Simulation summary

Within HSE, Mo on Al's site in α-Al2O3 (R-3c) (charge +1, spin 1, about C1 symmetry, nucleus: Al with 6 O at 1.85 to 1.97 Å, 3.27 Å from the atom with the most spin) (remark: the isotropic part lacks core polarization) is found to have a ²⁷Al Fermi contact coupling A_iso of 6.67 MHz and a ²⁷Al dipolar hyperfine coupling b (A∥ = a_iso + 2b) of 0.81 MHz.